Computed values

GGA-PBE run on orthorhombic CsSrBr3 in Pnma, -2.25% uniaxial strain parallel to [010] (remark: doubtful) finished: direction-averaged hole mass m_h (harmonic mean) = 1.173 m_0
GGA-PBEsol run on monoclinic KLiMn3O6 in C2, P = 8 GPa (remark: doubtful) finished: direction-averaged hole mass m_h (harmonic mean) = 6.493 m_0
PBEsol+D3(BJ) run on trigonal Cs4Au6S5 in P31m, +4.5% (0001) biaxial strain, out-of-plane dimension fixed (remark: doubtful: it relaxed to a cell whose proportions differ from the given one's by over 8%) finished: direction-averaged hole mass m_h (harmonic mean) = 1.796 m_0, strain energy E_s = 22.44 meV atom⁻¹, ⟨σ_∥⟩ (tension positive) = 2.562 GPa
GGA-PBEsol run on monoclinic InGaO3 in Cm, ε = +1.6% along [001], all other strain components zero (remark: doubtful) finished: direction-averaged hole mass m_h (harmonic mean) = 2.295 m_0
GGA-PBEsol run on orthorhombic MgSiN2 in Pna21, on the lattice of MnSiN2 finished: direction-averaged hole mass m_h (harmonic mean) = 1.488 m_0
GGA-PBEsol run on monoclinic CsGeBrI2 in Cm finished: direction-averaged hole mass m_h (harmonic mean) = 0.106 m_0, G_VRH = 7.80 GPa, Hill-averaged Young's modulus = 19.70 GPa, Poisson's ratio (Voigt–Reuss–Hill average) = 0.262, polycrystalline longitudinal elastic wave velocity v_l = 2.303 km/s
DFT-LDA run on 4H-ZnS in P6_3mc finished: direction-averaged hole mass m_h (harmonic mean) = 0.377 m_0; vs experimental value: ZnS (phase not stated): hole mass = 0.57 m_e (average weighted mass)
GGA-PBEsol run on bixbyite Y2O3, biaxial ε_∥ = -2%, (001) plane (remark: doubtful) finished: direction-averaged hole mass m_h (harmonic mean) = 1.837 m_0
PBE+D3(BJ) run on monoclinic ordered Hf0.6Zr0.4S2 in C2/m, ε = +2% along [010], all other strain components zero finished: direction-averaged hole mass m_h (harmonic mean) = 0.677 m_0, strain energy E_s = 3.573 meV atom⁻¹, stress along the uniaxial loading direction (positive for tension) = 2.717 GPa
r²SCAN run on tetragonal GeSc2Se2Te2 in I-4m2, +2% (001) biaxial strain, out-of-plane dimension fixed finished: direction-averaged hole mass m_h (harmonic mean) = 0.267 m_0, strain energy E_s = 8.911 meV atom⁻¹, ⟨σ_∥⟩ (tension positive) = 2.651 GPa
PBE+D3(BJ) run on 8H-SiC, biaxial ε_∥ = +1.5%, (0001) plane finished: direction-averaged hole mass m_h (harmonic mean) = 0.506 m_0; vs experimental value: SiC (6H, P63mc): hole mass = 1 m_e (p-type, Hall measurements)
GGA-PBE run on tetragonal AlBN2 in P-4m2, biaxial ε_∥ = +2%, (110) plane finished: direction-averaged hole mass m_h (harmonic mean) = 0.677 m_0, strain energy E_s = 8.838 meV atom⁻¹, ⟨σ_∥⟩ (tension positive) = 8.536 GPa
revPBE run on Mg4TiN4 in P-43m finished: direction-averaged hole mass m_h (harmonic mean) = 1.329 m_0
WC run on cubic ordered Al0.75In0.25N in Pm-3m (remark: doubtful) finished: direction-averaged hole mass m_h (harmonic mean) = 0.411 m_0
GGA-PBEsol run on orthorhombic MgGaAlO4 in Imma finished: direction-averaged hole mass m_h (harmonic mean) = 1.624 m_0
GGA-PBE run on tetragonal Sr3HfTi2O9 in P4/mmm, P = 4 GPa (remark: doubtful) finished: direction-averaged hole mass m_h (harmonic mean) = 1.300 m_0
r²SCAN run on rhombohedral NaAgClBr in R3m finished: direction-averaged hole mass m_h (harmonic mean) = 1.264 m_0
GGA-PBEsol run on rhombohedral ordered Ga0.125Al0.875P in R3m, +2% (11-20) biaxial strain, out-of-plane dimension fixed finished: direction-averaged hole mass m_h (harmonic mean) = 0.354 m_0, strain energy E_s = 10.11 meV atom⁻¹, ⟨σ_∥⟩ (tension positive) = 3.863 GPa
DFT-LDA run on monoclinic TaNb2AsO10 in Pm, ε = -3% along [010], all other strain components zero (remark: doubtful: the gap is so narrow that the bands may be inverted) finished: direction-averaged hole mass m_h (harmonic mean) = 1.633 m_0
r²SCAN run on cubic ordered Ba0.5Sr0.5ZrO3 in Fm-3m (remark: doubtful) finished: direction-averaged hole mass m_h (harmonic mean) = 1.272 m_0
GGA-PBEsol run on monoclinic ordered LiTa0.5Nb0.5O3 in C2/m (remark: doubtful) finished: direction-averaged hole mass m_h (harmonic mean) = 1.484 m_0
r²SCAN run on SnCdSe2, sheet, uniaxial strain ε_xx = +1.5%, x ∥ shortest lattice vector finished: direction-averaged hole mass m_h (harmonic mean) = 0.681 m_0, strain energy E_s = 0.930 meV atom⁻¹, uniaxial stress (tension positive) = 0.411 N/m
GGA-PBEsol run on trigonal ordered In0.5Ga0.5N in P3m1, +0.75% uniaxial strain parallel to [1-100] (remark: doubtful: the gap is so narrow that the bands may be inverted) finished: direction-averaged hole mass m_h (harmonic mean) = 0.139 m_0
GGA-PBE run on monoclinic GeSi2N4 in P2_1/m, biaxial ε_∥ = +0.8%, (001) plane finished: direction-averaged hole mass m_h (harmonic mean) = 1.136 m_0, strain energy E_s = 1.712 meV atom⁻¹, ⟨σ_∥⟩ (tension positive) = 3.171 GPa
DFT-LDA run on monoclinic CuGaBr4 in C2/m (remark: doubtful) finished: direction-averaged hole mass m_h (harmonic mean) = 1.431 m_0
GGA-PBEsol run on cubic Mg4PbSiO8 in F-43m, biaxial ε_∥ = +2%, (111) plane (remark: doubtful) finished: direction-averaged hole mass m_h (harmonic mean) = 2.176 m_0
GGA-PBE run on InAlN2 in P3m1 finished: direction-averaged hole mass m_h (harmonic mean) = 0.446 m_0
GGA-PBE run on monoclinic LuGa3O6 in Cm (remark: doubtful) finished: direction-averaged hole mass m_h (harmonic mean) = 1.028 m_0
GGA-PBE run on SrHfTa2O8 in Cm, -0.75% biaxial strain in the (001) plane finished: direction-averaged hole mass m_h (harmonic mean) = 2.391 m_0
r2SCAN+rVV10 run on monoclinic ordered Sn0.625Ge0.375O in Cm (remark: doubtful: the cell's symmetry or starting geometry may have kept it from a lower structure) finished: direction-averaged hole mass m_h (harmonic mean) = 1.034 m_0
PBEsol+D3(BJ) run on monoclinic Sb4SSe3I4 in Pm (remark: doubtful) finished: direction-averaged hole mass m_h (harmonic mean) = 1.016 m_0
PW91 run on trigonal Y3Sc2InN6 in P3m1 finished: direction-averaged hole mass m_h (harmonic mean) = 0.437 m_0